DFT results

r2SCAN run on amorphous oxide with a metal composition of In:Ga:Zn = 1:3:6, Zn atom (bonded to 4 O at 1.91 to 2.07 Å), defect-free, quenched sample 6 (remark: such values missed their lab check; a learned potential made the glass) finished: quadrupole coupling C_Q of ⁶⁷Zn = 30.6 MHz, field-gradient asymmetry η = 0.47
HSE06 run on a-HfO2/a-In3GaZn2O8 stack, In atom (bonded to 5 O at 2.04 to 2.34 Å; 2.2 Å from the defect's centre; 3.1 Å into the amorphous In3GaZn2O8 from the interface) at an O vacancy (charge +2; 4.0 Å into the amorphous In3GaZn2O8 from the interface) in a stack (remark: one small model of the interface; atoms move off their sites; the defect has rebonded away from its first site) finished: intrinsic-atomic-orbital (IAO) charge of In (ground state) = 1.20 e
r2SCAN-D4//ωB97X-D3(BJ) run on neutral-acac loss channel PtF(acac) + e⁻ → PtF⁻ + acac for the isolated molecule, acac: acetylacetonato (remark: not checked against measurements) finished: thermochemical threshold energy at 0 K = 1.65 eV
r2SCAN+rVV10 run on tetragonal (P42/nmc) HfO2 with La on 3.12% of the cation sites and P on 3.12% of the cation sites, stress-free, one quasi-random Hf30LaPO64 cell (remark: this method missed its lab check; the tetragonal cell is distorted, and is tetragonal only on average) finished: energy relative to the polar Pca21 phase = -12.7 meV per formula unit
r2SCAN ΔSCF on HSE06 geometries run on HfO2/SiO2 on Si0.75Ge0.25(001) strained to Si, O atom (bonded to 2 Si at 1.62 to 1.64 Å with an angle of 131°; 4.7 Å from the defect's centre; 0.9 Å into the amorphous SiO2 from the Si0.75Ge0.25/SiO2 interface at the channel's upper face) at a Si vacancy with added 4 H (charge 0; 3.0 Å into the Si0.75Ge0.25 from the Si0.75Ge0.25/SiO2 interface at the channel's upper face) in a stack (remark: atoms' shifts narrowly missed their lab check; one small model of the interface; the alloy is an ordered stand-in) finished: core-level O 1s binding-energy shift (relative to the same atom without the defect) = 0.03 eV
PBE0-D3(BJ) on r2SCAN+rVV10 geometries run on amorphous CaMgSi2O6 network, reaction Ca-O + H2 → Ca-H + H-O of one molecule with one Ca-O bond, at one 2.47 Å bond picked as typical, with the attacked Ca bonded to 5 O, and the leaving O to 1 Si, 2 Mg and 1 Ca at angles of 92°, 97° and 117° to the bond (remark: barely checked against measurements; a learned potential made the glass; other bonds change too; probably about 0.2 eV too low, to judge by coupled cluster on molecules; the search is unsure in glasses with a metal; includes a lasting rearrangement of the glass) finished: transition-state energy (relative to the free gas and the empty glass) = 2.61 eV
optB88-vdW//rev-vdW-DF2 run on the reaction SiH3F* → SiH2F* + H* on Si-terminated ZrSi2(021) (axes c < a < b) (remark: not checked against measurements) finished: reaction energy (each species adsorbed separately) = -1.07 eV
PBEsol run on TiN (Fm-3m, cubic), A step (close-packed, with a square microfacet) on the Ti-ended (111) surface, unreconstructed, one layer high, from the vicinal (113) surface with terraces 4.3 Å wide, lowest-energy edge termination in PBEsol at midway chemical potentials, whose least coordinated atom is N with 3 neighbours, with 1.3 more N atoms per period than the crystal and its terraces would have, for the Ti atom with 5 neighbours within 2.53 Å finished: outward displacement from the bulk site (normal to the vicinal surface) = -0.10 Å, mean change in its bond lengths from the bulk = -4.2 %, centre of its occupied d states (relative to the Fermi level) = -3.79 eV
LC-ωPBE-D3(BJ)/SMD//B3LYP-D4 run on the aqueous reaction H2O + Al(NH2)2(NH3)(NHAl(NH2)2(NH3)) → Al(OH)(NH2)2(NH3) + Al(NH2)3(NH3), undissociated molecules at 1 mol/L in pure water, no explicit solvent (remark: checked against only a few measurements) finished: Gibbs energy of reaction at 25 °C = -45.2 kJ/mol
HSE06 on r2SCAN geometries run on amorphous In-Zn oxide (In:Zn = 1:2), O atom (bonded to 3 In and 1 Zn at 2.10 to 2.45 Å), defect-free, quenched sample 6 (remark: such values missed their lab check; a learned potential made the glass) finished: quadrupole coupling C_Q of ¹⁷O = 4.06 MHz
PBEsol run on boundary diffusion of the substitutional-Ru/Rh-site-vacancy pair along the Σ3 (111) symmetric tilt boundary with [1-10] tilt axis in CsCl-type RhAl (remark: not checked against measurements) finished: migration barrier (along [1-10]) = 2.65 eV, migration barrier (along [11-2]) = 2.65 eV, migration barrier in the easiest direction minus the bulk's = -1.48 eV, migration barrier in the easiest direction minus the bulk's, plus the segregation energy = -1.54 eV
r2SCAN+rVV10 run on α-cristobalite SiO2(101) with 4.9 single silanols per nm², reaction O-SiH2I* + OH → O-SiHI* + H2O (hydrogen abstraction by a radical; following O-H* + SiH2I2 → O-SiH2I* + HI; the grafted Si is bonded to one O of the surface), 1.63 nm² cell (remark: not checked against measurements; no other adsorption site was searched) finished: adsorption energy before reaction (negative if bound) = -0.42 eV